[r2SCAN+rVV10] W2TaSe4Te2 in P3m1: formation energy from the elements = -0.46 eV/atom
[PBEsol] Hf2Zr2Pt3Au in P1: formation energy from the elements = -0.79 eV/atom
[RPA@r2SCAN] Ba2ScMoO6 in Fm-3m (remark: doubtful: it includes the strain energy of another functional's geometry): formation energy from the elements = -3.06 eV/atom
[HSE06] LiTaPt2 in P4/mmm (remark: doubtful: it includes the strain energy of another functional's geometry): formation energy from the elements = -0.74 eV/atom
[PBEsol] Rb2AsGeH in P21/m: formation energy from the elements = -0.29 eV/atom
[r²SCAN] Sc4Au3Cu in P4/mmm: formation energy from the elements = -0.73 eV/atom
[LDA] SrLaF5 in P4/mmm (remark: doubtful: it includes the strain energy of another functional's geometry): formation energy from the elements = -4.22 eV/atom
[AM05] TiMo3V2N6 in P3m1 (remark: doubtful: it includes the strain energy of another functional's geometry): formation energy from the elements = -1.13 eV/atom
[PBEsol+D3(BJ)] ZnCdSe4 in P21/c (remark: doubtful: it includes the strain energy of another functional's geometry): formation energy from the elements = -0.30 eV/atom
[PBEsol] Ti6Cr5Al in Immm: formation energy from the elements = 0.00 eV/atom
[PBEsol] CuCdZn5O7 in R3m: formation energy from the elements = -1.24 eV/atom
[HSE06] Cu2CoAl4 in P4/mmm: formation energy from the elements = -0.21 eV/atom
[PBEsol] Co2AlIn in P-3m1: formation energy from the elements = -0.21 eV/atom
[LAK] ZrCoNi2Al4 in P4/mmm (remark: doubtful: it includes the strain energy of another functional's geometry): formation energy from the elements = -0.39 eV/atom
[r²SCAN] MnCoGe in I4mm (remark: doubtful: it relaxed to a cell whose proportions differ from the given one's by over 8%): formation energy from the elements = -0.09 eV/atom
[PBEsol] ScCu5 in F-43m: formation energy from the elements = -0.17 eV/atom
[PBEsol] Al2STe2 in Imm2: formation energy from the elements = -0.57 eV/atom
[LDA] NiAlSn in I4mm (remark: doubtful: it includes the strain energy of another functional's geometry): formation energy from the elements = -0.13 eV/atom
[MACE-MPA-0 (machine-learned potential)] NaAg2YCl6 in R3: formation energy from the elements = -1.58 eV/atom
[PET-MAD-S 1.6 (machine-learned potential)] In7AlN8 in Amm2: formation energy from the elements = -0.28 eV/atom
[rev-vdW-DF2] WNb2S4Se2 in P-6m2: formation energy from the elements = -0.99 eV/atom
[LDA] Ga4AlN2As3 in R3m (remark: doubtful: it includes the strain energy of another functional's geometry): formation energy from the elements = -0.30 eV/atom
[LAK] Cd2Si2PAs3 in Cm, P1-type order, 50% pairs of dissimilar atoms (remark: doubtful: it includes the strain energy of another functional's geometry): formation energy from the elements = -0.11 eV/atom
[PET-MAD-S 1.6 (machine-learned potential)] TlSbF6 in R-3m, starting from the R-3m structure: formation energy from the elements = -2.48 eV/atom
[LDA] Mg3Hg3Se4Te2 in P3m1: formation energy from the elements = -0.63 eV/atom
[HSE06] Fe2Ni2OsIr7 in Cmm2 (remark: doubtful): formation energy from the elements = -0.05 eV/atom
[LDA] CdI2, two-dimensional structure: formation energy from the elements = -0.89 eV/atom
[r2SCAN+rVV10] Ta5Cr4Mo in P4/mmm: formation energy from the elements = 0.04 eV/atom
[MS2] MoNi9Sb2 in P4/mmm (remark: doubtful: it includes the strain energy of another functional's geometry): formation energy from the elements = -0.08 eV/atom
[PBEsol] Mg3Y4Ag in P4/mmm: formation energy from the elements = -0.16 eV/atom
[OFR2] BaSrCaFeO6 in F-43m: formation energy from the elements = -2.27 eV/atom
[SevenNet-l3i5 (machine-learned potential)] Au2SnBi in P3m1: formation energy from the elements = -0.12 eV/atom